Computed values

amorphous Ta62Mg38 oxide
functional: r2SCAN with HSE06's shift
remark: a learned potential made the glass
calculated Tauc gap: 4.956 eV
n at 633 nm: 1.962

a-Ge$_{0.37}$Te$_{0.63}$
functional: r2SCAN with HSE06's shift
remark: a learned potential made the glass; this method failed a lab check: Tauc gap, between like materials
calculated Tauc gap: 0.468 eV

amorphous aluminum silicon oxynitride (Si/(Al+Si) = 0.5, N/(N+O) = 0.09)
functional: r2SCAN with HSE06's shift
remark: a learned potential made the glass
calculated Tauc gap: 5.954 eV
n at 633 nm: 1.631

amorphous silicon zirconium aluminum oxynitride (Zr/(Si+Zr+Al) = 0.18, Al/(Si+Zr+Al) = 0.07, N/(N+O) = 0.5)
functional: r2SCAN with HSE06's shift
remark: a learned potential made the glass
calculated Tauc gap: 3.678 eV
n at 633 nm: 1.950